Simulation summary

reaction CH3NCH* → CH3NC* + H* on MnP-type RhSi(011) by non-spin-polarized r2SCAN+rVV10//rev-vdW-DF2 in VASP (remark: the same calculation in rev-vdW-DF2 missed its lab check; these minima needn't be the lowest) => forward reaction barrier relative to the local minimum directly before the TS 1.315 eV, reverse barrier height measured from the first local minimum past the saddle point 0.199 eV
Pca2₁ Hf₀.₅Zr₀.₅O₂ with 6.25% Al on cation sites, compensated by vacancies on 1.56% of O sites, film constrained in plane to the (001) net of the polar phase, biaxially strained by +2%, own lowest-energy orientation, alloy modeled by one Hf₁₅Zr₁₅Al₂O₆₃ SQS by r2SCAN+rVV10 (remark: not checked against measurements) => film energy relative to the polar orthorhombic phase (Pca2_1) film -12.9 meV per formula unit
solid Al2(C7H17N2O)2(Me)4 (C7H17N2O has SMILES CN(C)CC([O-])CN(C)C), molecular crystal, space group P-1, 1 formula unit per primitive cell, hypothetical packing copied from the In analogue, an ordered model of a disordered crystal by rev-vdW-DF2 => average Al-O bond distance 1.911 Å, average Al-C bond distance 1.990 Å, minimum intermolecular C–H distance 2.71 Å, closest approach of hydrogen atoms in different molecules 2.23 Å, minimum intermolecular N–H distance 2.75 Å, minimum intermolecular Al–C distance 4.27 Å
gas-phase DI channel e⁻ + SeO₂F₂ → 2e⁻ + SeOF₂⁺ + O by CCSD(T)//ωB97X-D3(BJ) (remark: not checked against measurements) => reaction threshold energy from thermochemistry at 0 K 14.19 eV
GaN with dual cation substitution by Sr (8.33%) and Sn (8.33%) in the layered-hexagonal (h-BN-type) phase, layers held planar, zero stress, one Ga₄₀Sr₄Sn₄N₄₈ special quasirandom structure (SQS) by DFT-LDA (remark: not checked against measurements) => energy referenced to the wurtzite polymorph 410.8 meV per formula unit
zeta-niobium pentoxide, substitutional molybdenum on the niobium site (MoNb), μ_i = μ_i(pure element) for every species by HSE06 hybrid DFT (remark: a hybrid suits this metal reservoir poorly; not checked against measurements) => formation energy with the Fermi level at midgap 2.38 eV, preferred defect charge q with the electron chemical potential at mid-gap 1 e, E_f(q = +1, E_F = E_VBM) 0.30 eV, E_f(q = 0, E_F = E_VBM) 3.23 eV, E_f(q = -1, E_F = E_VBM) 6.72 eV, E_f(q = -2, E_F = E_VBM) 10.20 eV
gaseous Zn(OH)(hfac), name: (hexafluoroacetylacetonato)(hydroxo)zinc by ωB97M-V//ωB97X-D3(BJ) => C 2p character of the added electron's orbital in the geometry-optimised anion 62 %, O 2p character of the added electron's orbital in the geometry-optimised anion 28 %, F 2p character of the added electron's orbital in the geometry-optimised anion 5 %, excess-electron MO fraction outside the free atoms' occupied AO shells (optimized anion) 4 %, rms radius of the added electron's orbital at the anion equilibrium geometry 2.0 Å
w-aluminum nitride, defect pair of an aluminum-site vacancy and substitutional magnesium on the aluminum site (VAl–MgAl), energetically preferred configuration in each charge state by HSE06 hybrid DFT (remark: the spin is unsure; not checked against measurements) => algebraically smallest eigenvalue of P_ij, the elastic dipole tensor, in the 0 charge state (positive if the crystal expands) 11.9 eV, P_2 (q = 0), elastic dipole tensor eigenvalue with P_1 ≤ P_2 ≤ P_3 (positive for expansion) 15.9 eV, maximum eigenvalue of the elastic dipole tensor P_ij for q = 0 (positive = expansive) 15.9 eV
layered Ruddlesden-Popper perovskite Ba₃Ti₂O₇, (001) film at 0% biaxial strain, space group Fmm2 by DFT (PBEsol) (remark: not checked against measurements) => calculated bandgap 2.2 eV
hexagonal Pd₂As, r²SCAN geometry by r2SCAN with spin–orbit coupling + Boltzmann transport with a constant mean free path (remark: the same calculation in r2SCAN missed its lab check) => low-field Hall coefficient R_0 for H ∥ a at T = 295 K 0.287 ×10⁻¹⁰ m³/C, initial slope dρ_H/dB of the ordinary Hall resistivity at 295 K for B ∥ c (negative if electron-like) 0.429 ×10⁻¹⁰ m³/C, 295 K ordinary Hall coeff. (low field, avg. over directions, − for electrons, + for holes) 0.334 ×10⁻¹⁰ m³/C
CO on β-Si₃N₄(0001) with surface coverages of 6.0 NH₂/nm² and 6.0 NH/nm², not dissociated, surface concentration 0.67E14 cm-2 by rev-vdW-DF2//r2SCAN+rVV10 (remark: not checked against measurements; at best metastable, as a reacted form is lower in r2SCAN+rVV10) => electronic adsorption energy ΔE_ads, exothermic negative -0.14 eV
Co in P63/mmc, free-standing 0.43 nm thick (10-10) film, 4 atomic layers, both faces Co-terminated and cut 0.71 Å above the next layer by r2SCAN on rescaled PBEsol geometries (remark: not checked against measurements) => E − E_bulk per atom at 0 K 0.717 eV/atom, excess energy per unit nominal surface area at 0 K 2.32 J/m2
clean Pd(111) surface, etch step CF4(g) → CF3 (on 1 Pd) + F (on 3 Pd) (CF4 breaking its C-F bond), surface unit cell of 1.05 nm² by r2SCAN+rVV10 (remark: r2SCAN+rVV10's magnetism here may be an artefact) => Bader charge of the reacting Pd atom at the transition state 0.11 e, Bader charge of the reacting C atom at the transition state 2.11 e, Bader charge of the reacting F atom at the transition state -0.64 e
amorphous MgAl2O4, reaction Mg-O + H2O → Mg-OH + H-O of one molecule with one Mg-O bond, at one 2.14 Å bond picked for a low product, with the attacked Mg bonded to 5 O, and the leaving O to 2 Al and 2 Mg at angles of 106°, 116° and 130° to the bond, before the molecule comes by r2SCAN+rVV10 (remark: a learned potential made the glass) => q_Bader(attacked Mg) 1.69 e, partial charge (Bader) on the leaving O -1.68 e
clean Ni(100) surface after uptake of 4.2 H atoms/nm², removal of one surface atom as Ni(g), surface unit cell of 0.96 nm² by r2SCAN+rVV10 (remark: not checked against measurements; a rebuilt layer, which a real surface needn't reach; an upper bound; its electronic state is in doubt) => lowest-energy removal cost among the sites examined, any ligands taken off the surface 5.75 eV
solid Zr2(C6H15NSi)2(NMe2)4 (C6H15NSi has SMILES CC(C)(C)[Si](C)(C)[N-2]), crystal of discrete molecules packed in P21/c, 2 f.u. in the primitive cell by rev-vdW-DF2 (remark: this method missed its lab check on differences between like compounds; melting and decomposition are ignored; this method overstates metal-organics' vapor pressures, on average over tenfold; a very soft mode may overstate the entropy and pressure; this functional's sublimation energies depend on the pseudopotentials) => decimal logarithm of the saturated vapour pressure in Pa at 25 °C -6.2, decimal logarithm of the saturated vapour pressure in Pa at 100 °C -0.9, decimal logarithm of the saturated vapour pressure in Pa at 150 °C 1.6, decimal logarithm of the saturated vapour pressure in Pa at 200 °C 3.5, sublimation temperature T_sub at a vapour pressure of 1 mmHg 436 K
cubic cobalt monosilicide in #198, substitutional titanium on the silicon site (TiSi) by RPBE + defect scattering theory (remark: not checked against measurements; only the initial slope, as a whole at.% may add far less) => Δρ_0/c in the dilute limit 50.3 μΩ cm per at.%
surface reaction TiCl₄(ads) + SiI₃(ads) → TiCl₃(ads) + SiClI₃(ads) on Si-terminated C54 TiSi₂(111) by rev-vdW-DF2 (remark: further bonds break past the saddle) => titanium-chlorine distance in the activated complex (bond being broken) 2.66 Å, d(Cl–Si) at the transition state for the incipient bond 2.48 Å, imaginary frequency of the transition state (magnitude, rigid slab) 37 1/cm, net Bader charge of the adsorbate at the transition state -0.93 e, ΔZPE‡ (forward) -0.01 eV
gas-phase reaction Ir(MeCp)(CO)2 → Ir(CO)2 + MeCp by a collision-limit estimate on ωB97M(2)//PBE0-D3(BJ) (remark: not checked against measurements; far from the other functionals; spin-orbit coupling is treated only roughly) => log10 of an upper bound on the high-pressure rate constant in s⁻¹ at 200 °C -27.6, log10 of an upper bound on the high-pressure rate constant in s⁻¹ at 300 °C -19.5, log10 of an upper bound on the high-pressure rate constant in s⁻¹ at 400 °C -13.7
gaseous Ta(N(CH3)2)5, at 10 Pa with 100 Pa N₂ as the bath gas by unimolecular rate theory on ωB97M-V//PBE0-D3(BJ) (remark: this method missed its lab check on main-group rates) => log10(k_tot/s⁻¹) for one-step unimolecular decomposition at 100 °C -6.4, log10(k_tot/s⁻¹) for one-step unimolecular decomposition at 200 °C -2.1, log10(k_tot/s⁻¹) for one-step unimolecular decomposition at 300 °C 0.7, log10(k_tot/s⁻¹) for one-step unimolecular decomposition at 400 °C 2.7, temperature at which the total single-step unimolecular decomposition rate constant reaches 0.01 s⁻¹ 205 °C
aqueous cleavage of the Si-O bond of SiF3-OB(OH)3⁻ (a cluster model of borosilicate glass) by acid hydrolysis with H3O⁺, microsolvated by 3 extra waters, 1 mol/L etchant, associative route by ωB97M-V/SMD//B3LYP-D4 (remark: this method missed its lab check) => ΔG(separated reactants → adduct IM3) at 25 °C 0.1 kJ/mol, G_rel of the 4th TS (Si–O bond-breaking step, 25 °C, separated reactants as reference) 12.4 kJ/mol, product-complex free energy at 25 °C, referenced to the free reactants 0.6 kJ/mol
vapor-phase elimination of atomic Cl from GeCl₂(OH) to give GeCl(OH) by B2GP-PLYP-D3(BJ)//ωB97X-D3(BJ) (remark: not checked against measurements) => bond strength (BDE, 0 K) 1.79 eV
alpha-quartz silica in #154, defect pair of a hydrogen interstitial and substitutional carbon on the oxygen site (Hᵢ–C_O), spin state with total moment 0 μB for defect charge +1 and 1 μB for defect charge 0 by r2SCAN + one-dimensional multiphonon theory with HSE06 coupling (remark: such values missed their lab check badly, and real capture can be far faster) => σ_p(T = 300 K) for direct multiphonon capture of a hole at a defect of charge 0 1.4e-16 cm²
cyclo[CCHCHCHCH]* → cyclo[CCCHCHCH]* + H* on θ-CuAl₂(001) with Al termination by rev-vdW-DF2 (remark: not checked against measurements; the surface itself rearranges) => Δ_rE for separately adsorbed species 0.32 eV